Simulation summary

Crystal	Space group	System	Theory	Average C–Si bond length (3 bonds of the defect C, 64-site supercell, single k-point) [Å]
diamond cubic silicon	Fd$\bar{3}$m	complex of substitutional platinum and substitutional carbon (PtSi–CSi), charge -1, Cs but nearly C3v symmetry	RPBE at r2SCAN's lattice	1.940